Calculations on a threefold-coordinated Si atom with one dangling bond and three Si neighbours, near the interface between HfO2 and Si(001) (0.7 Å into the Si from interface 2, the lower (001) face of Si against HfO2, total charge 0, reaction: Si-H + H2O → Si-OH + H2) with RPBE (remark: one path at one site in one model; an end point may not be fully relaxed; the path dips below its end; not checked against measurements) yield an energy of the final state relative to the neutral passivated site alone and H2O in the gas of -0.71 eV.

With r²SCAN molecular dynamics, we obtain for the recoil ejection of O from the surface of initially adsorbate-free TiN(100) slab with O added at an areal density of 8.4 nm⁻² (outermost O atom with 2 O-Ti bonds to the surface, 11.04 eV recoil along the outward surface normal, 0.71 nm² cell, 0 K, single trajectory) a magnetic moment within the O's atomic spheres (at 51.16 fs) of 1.23 μB and a magnetic moment within the O's atomic spheres (at 62.3 fs) of 1.29 μB.

With r2SCAN, we obtain for the V_{W}–H_{i} pair in 2H-tungsten disulphide (P63/mmc) (2H polytype, at the measured lattice, charge 0, Cs symmetry, local vibrational mode: the 2nd highest of 3, a bend or wag of H across its bond to S) a share of the mode's kinetic energy (on the defect's H) of 0.96, a share of the mode's kinetic energy (on an S 1.35 Å from the defect's H) of 0.03 and an angle of the motion from the c axis (for the defect's H) of 47 degrees.

With r²SCAN on HSE06 geometries, we obtain for the La_{Zr}–Y_{Zr} pair in monoclinic zirconium oxide (P21/c) (charge -1, spin 1/2, about C1 symmetry, nucleus: O with 3 Zr at 2.14 to 2.25 Å and 1 La at 2.42 Å, 4.44 Å from the atom with the most spin) (remark: this charge is never the stable one) a quadrupole coupling eQVzz/h of ¹⁷O of 0.79 MHz and a net spin on the atom (in its Voronoi cell) of 0.018 electrons.